Calculated properties

| Crystal | Symmetry | Case | Functional | Remark | Result |
|---|---|---|---|---|---|
| hydroxyl-terminated monoclinic HfO2(-111) with 2.3 terminal and 2.3 bridged OH per nm² | - | gain peak (mostly the bend of CH bonded to two C and Hf; the 2nd highest in wavenumber of 4 such) in the infrared difference spectrum (after less before, reacting groups only, field normal to the surface, 20 cm-1 line width) of the step O-H* + HfCp2Cl2 → O-Hf(C5H5)2Cl* + HCl, simulation cell of 1.3 nm² | r²SCAN+rVV10 | such values missed their lab check in r2SCAN+rVV10; other bonds also changed, which the equation doesn't show; the product may have lower forms | band position (harmonic approximation) 1102 cm-1 |
| La on the Hf sublattice at the 180° domain boundary on (010) in polar orthorhombic HfO2 (Pca2_1, No. 29) | - | with the tetragonal pattern reversed and the polar layers in register, which is locally Pbca, at +1% biaxial strain across the polar axis, charge -1, defect at (0, 0, 0) of the non-polar parent's cell, one defect per 53 Å² of wall, wall moving with oxygen crossing the cation plane | r²SCAN+rVV10 | not checked against measurements | Eb of the pristine domain wall (same wall area) 0.860 eV |
| monoclinic ZrO2 | - | native oxygen interstitial complexed with zirconium-site germanium, defect charge +1, C1 point symmetry | RPBE at r²SCAN's lattice | - | d(O–O) at the defect 1.361 Å |
| gaseous Co(CO)2(NO)(CNMe) | - | name: dicarbonyl(methyl isocyanide)(nitrosyl)cobalt | G0W0@ωB97X-D3(BJ)//ωB97X-D3(BJ) | not checked against measurements; spin-contaminated | binding energy of occupied level 25, counted from the highest, with levels of like energy grouped 30.4 eV; binding energy of occupied level 26, counted from the highest, with levels of like energy grouped 34.6 eV; binding energy of occupied level 27, counted from the highest, with levels of like energy grouped 35.3 eV |
| Au | Fm-3m | interstitial He at the 1/2⟨110⟩ edge dislocation, Burgers vector 1/2⟨110⟩, line along ⟨112⟩, glide plane (111), one defect per 10.0 Å of line | PBEsol | - | nearest-neighbor distance of He at the dislocation core 2.23 Å; Löwdin atomic charge of He at the dislocation core 0.03 e; core-centre distance of the minimum-energy site 4.3 Å; ΔV/V (Voronoi) of its most favorable site in the clean core 3.4 % |
| substitutional Nb on the Ta site in amorphous Ta75Si25 | - | site average | r2SCAN | not checked against measurements; a learned potential made the glass | substitution energy relative to bulk Nb and bulk Ta -0.01 eV |
| germanium vacancy close to the interface between SiO2 and Si0.5Ge0.5(001) strained to the Si lattice constant | - | 3.3 Å deep on the Si0.5Ge0.5 side of interface 2, site with 2 Ge and 2 Si bonds, EF = E_VBM(Si0.5Ge0.5), μ from Ge | HSE06 | one site in one model; a nearby site is lower; a lower state of another sort isn't counted; includes a wider rearrangement of the stack; its rebonding leaves an atom further out short of a bond; not checked against measurements | formation energy of the defect with charge q = -2 4.92 eV |
| antipolar orthorhombic (Pbca) HfO2 with Mg on 3.12% of the cation sites and Nb on 6.25% of the cation sites | - | stress-free, one quasi-random Hf29Nb2MgO64 cell | r²SCAN+rVV10 | - | mean atomic charge of Nb from Bader analysis 2.88 e; mean atomic charge of Hf from Bader analysis 2.73 e; mean atomic charge of Mg from Bader analysis 1.78 e; mean atomic charge of O from Bader analysis -1.35 e |
| Sn_5 cluster on a 1T-SnS2 monolayer | - | adsorption only, no surface reaction | rev-vdW-DF2 | the same calculation in r2SCAN+rVV10 missed its lab check | E(heaped or upright) − E(flat-lying) 0.28 eV |
| In-Ga-O in the amorphous phase (In:Ga at. ratio 3:1) | - | O atom (bonded to 4 In at 2.14 to 2.31 Å), quenched structure 6, no defects | HSE06 on r²SCAN geometries | such values missed their lab check; a learned potential made the glass | ¹⁷O quadrupolar coupling constant C_Q -3.19 MHz |
| HCHO on F/Mo(110) at an F precoverage of 10.7 atoms/nm² | - | A = 1.12 nm² | rev-vdW-DF2 | the layer rearranges into a higher form than its reference, and a lower one may exist; the layer has a lower arrangement that the search missed | d(C_ads–Mo_surf), shortest 2.31 Å; d(H_ads–Mo_surf), shortest 2.05 Å; d(O_ads–Mo_surf), shortest 2.08 Å; longest carbon-hydrogen bond length in the adsorbate 1.16 Å; d_C–O of the adsorbed species 1.42 Å |
| B- and P-doped silica glass with B:P:Si = 3:2:14 (simulated as Si28B6P4O75) | - | reaction Si-O + HCl → Si-Cl + H-O of one molecule with one Si-O bond, one site selected for a low-lying product, d(Si–O) = 1.6 Å, ∠Si–O–B = 140°, attacked Si with 4 O neighbors, leaving O with 1 B and 1 Si | PBE0-D3(BJ) on r²SCAN+rVV10 geometries | not checked against measurements; the glass is a bond-switching model | energy of the molecular precursor state relative to the gas-phase molecule plus the empty glass -0.38 eV |
| interstitial H at the (103)[010] symmetric tilt grain boundary in C11b MoSi2 | - | one solute atom per 0.99 nm² | r2SCAN | not checked against measurements | most negative segregation energy from an interstitial site in bulk MoSi2 (negative if segregation is favoured) 0.05 eV |
| Ni at the Σ7 (321) symmetric tilt boundary with a [-111] tilt axis in fcc copper | - | substitutional at Cu site, 1.05 solute atoms/nm² | PBEsol + Landauer transport | the same calculation in r2SCAN missed its lab check on pure metals' clean boundaries; the solute hardly binds there; the solute's site lies off the boundary plane; may not be converged | solute-induced increase in specific grain boundary resistance 0.012 fΩ m²; RA product 0.167 fΩ m²; R̄ 16.1 %; Landauer–Büttiker conductance per unit area 0.9614 ×10¹⁵ S/m² |
| HfZrO4 | Pc | hafnium-site tantalum, overall spin moment 2 μB when the defect charge is -1, 1 μB when it is -2 | HSE06 | one charge is never the lowest (negative U); the host also self-traps holes; from an extrapolated curve; such barriers missed their lab check, and real ones can be far lower | Marcus hole-capture barrier, q = -2 2.00 eV |
| h-BN-like ZnO with 2.08% Ce and 2.08% compensating vacancies on the cation sublattice, constrained to be planar | - | unstressed, disorder represented by a single Zn46CeO48 quasirandom cell | r2SCAN | not checked against measurements | energy difference from the wurtzite phase, E − E_wurtzite 117.7 meV per formula unit |
| amorphous 4:1:1 indium-gallium-zinc oxide | - | O atom (of a hydroxyl; neighbours Ga at 1.98 Å (which has 4 O), Zn at 2.05 Å (4 O), In at 2.23 Å (6 O); H at 1.023 Å; 1.02 Å from the defect) at interstitial H (charge +1; as a hydroxyl; nearest metals Zn at 2.4 Å, Ga at 2.5 Å, In at 2.6 Å, In at 2.8 Å and In at 2.9 Å) | r²SCAN with half a core hole | such values missed their lab check; a learned potential made the glass | O K-edge onset energy relative to that of the same atom in the defect-free cell 1.95 eV; defect-induced shift of the same atom's O K-edge absorption centroid 1.58 eV |
| Ta(CH3)2(NH2)Cl2* + CH3* formation from Ta(CH3)3(NH2)Cl2* on the (10-11) plane of ε-TaN with a terminating N layer | - | - | r²SCAN+rVV10//rev-vdW-DF2 | this method puts whole depositions too far uphill; a bond is so stretched that an adsorbate may be little more than its pieces; a pose with a barely broken bond is lower | energy of reaction with all species adsorbed separately -2.30 eV |
| Ru(0001)-(2×2) with 0.25 ML of O in hcp sites | - | C atom (bonded to 3 H and C; C-C 1.51 Å) of intact adsorbed Hf(NEtMe)4, adsorption density 0.57 nm⁻² | r²SCAN ΔSCF on r²SCAN+rVV10 geometries | not checked against measurements | core-level C 1s binding-energy shift (relative to C bonded to 3 H and C in gaseous Hf(NEtMe)4, after adding the adsorbate-free surface's work function) -0.32 eV; initial-state part of the C 1s shift (relative to C bonded to 3 H and C in gaseous Hf(NEtMe)4, after adding the adsorbate-free surface's work function) 2.19 eV; final-state (screening) part of the C 1s shift (relative to C bonded to 3 H and C in gaseous Hf(NEtMe)4, after adding the adsorbate-free surface's work function) -2.51 eV |
| Si-I | - | lithium interstitial defect complexed with substitutional zinc, charge 0, spin 1/2, about C1 symmetry, nucleus: Zn with 4 Si at 2.31 to 2.50 Å and 1 Li at 2.38 Å, part of the defect, 2.5 Å from the atom with the most spin | r²SCAN on HSE06 geometries | probably depends on the cell's size; the isotropic part lacks core polarization | ⁶⁷Zn isotropic hyperfine interaction A_iso -7.06 MHz; b(⁶⁷Zn) (hyperfine convention A∥ = a + 2b) 6.01 MHz |
| Br elimination from adsorbed SiBrCl3 to adsorbed SiCl3 on Si-terminated ZrSi2(021) (lattice axes c < a < b) | - | - | optB88-vdW//rev-vdW-DF2 | not checked against measurements | energy of reaction with all species adsorbed separately -1.74 eV |
| the reaction AlH(N(CH3)3)* → AlH* + N(CH3)3* on Al-terminated Ni2Al3(10-11) | - | - | rev-vdW-DF2 | - | aluminum-nitrogen distance in the activated complex (bond being broken) 3.19 Å; abs(ν_imag) at the TS, rigid slab 35 cm-1; q_ads(TS), net Bader charge -0.45 e; zero-point energy contribution to the forward activation barrier -0.08 eV |
| the gas-phase ion-pair formation e⁻ + LaH(NEtMe)2 → La(NEtMe)2⁺ (rearranged) + H⁻ + e⁻ | - | - | PBE0-D3(BJ)//ωB97X-D3(BJ) | not checked against measurements | thermochemical threshold Eth(0 K) 6.68 eV |
| α-Al2O3 | R-3c | aluminum-site zirconium complexed with aluminum-site carbon, charge +1, spin 1/2, about C3 symmetry, nucleus: Al with 6 O at 1.84 to 1.96 Å, 2.96 Å from the atom with the most spin, mean of 3 alike | HSE06 | this charge is never the stable one; the isotropic part lacks core polarization | principal ²⁷Al hyperfine coupling of smallest magnitude 4.32 MHz; aluminum-27 A-tensor principal value ranked second by magnitude 4.73 MHz; largest-magnitude principal value of the ²⁷Al hyperfine tensor 7.34 MHz |
| SnF4(001) | - | reaction SnBr* + F* + SiBr4(g) → SnBr2* + SiFBr3(g) at a top Sn atom (originally bonded to 6 F), 1.65 nm² cell | RPBE//r²SCAN+rVV10 | not checked against measurements; a state may be metastable | reaction energy of ligand uptake 0.18 eV |
| beta-Ga2O3 | C2/m | gallium-site tin complexed with gallium-site calcium, lowest formation energy configuration for each q | HSEsol | not checked against measurements | relaxation volume of the defect with charge 0 17.5 Å3; dE_f/dε for biaxial strain in the (001) plane, tension positive, q = 0 -312 meV/%; strain derivative of the defect formation energy under uniaxial tension along [100], charge state 0 -61 meV/% |
| IrSi | Pnma | isolated [010] nanowire with a diameter of 1.33 nm, made, 32-atom Ir16Si16 repeat unit | r2SCAN | - | N(EF) 0.533 states/(eV atom) |
| Ni(100) with adsorbed MoO2Cl2 and no other surface species or termination layer | - | undissociated, 1.04 molecules/nm² | r²SCAN+rVV10 | at best metastable, as a reacted form is lower in r2SCAN+rVV10 | q_ads (Bader, net) -1.10 e; adsorbate-induced work-function shift, Δφ 0.31 eV; magnitude of the net Hirshfeld spin moment on the adsorbate 0.42 Bohr magnetons |
| missing oxygen atom with 2 added hydrogen atoms near the interface of o-Hf0.5Zr0.5O2(100) on a-Al2O3 | - | 0.0 Å from interface 1 on the amorphous Al2O3 side | HSE06 | one site in one model; a metastable level; this method missed its lab check | Et − EV (+1/0, o-Hf0.5Zr0.5O2) 3.29 eV |
| amorphous 2:1:3 indium-gallium-zinc oxide | - | In atom (with a share of the trapped electrons; neighbours O at 2.06, 2.09, 2.14 and 2.24 Å; nearest metal Zn at 3.13 Å; 2.09 Å from the defect) at an O vacancy (charge 0; the missing O was bonded to 3 In and 1 Zn; nearest metals Zn at 1.9 Å, In at 1.9 Å, In at 2.1 Å, In at 2.3 Å and Ga at 3.3 Å) | LAK ΔSCF on r²SCAN geometries | not checked against measurements; a learned potential made the glass | ΔEB(In 3d) with respect to the pristine-film In average -0.10 eV |
| surface-fluorinated rutile-type SnO2(110) with an areal F density of 9.3 nm⁻² | - | reaction Sn* + 4 F* + 2 Zn(C2H5)2(g) → Sn vacancy + SnF2(C2H5)2(g) + 2 ZnF(C2H5)(g) at a top Sn atom (originally bonded to 5 O and 1 F), cell area 1.29 nm² | RPBE//r²SCAN+rVV10 | r2SCAN+rVV10 missed its lab check on which materials etch; sensitive to the slab's thickness | net reaction energy per atom removed 1.20 eV |
| Ti3SiC2 | P63/mmc | Fe migration by the interstitial mechanism | RPBE on r²SCAN geometries | - | μ(Fe) in the lowest-energy state 0.97 Bohr magnetons |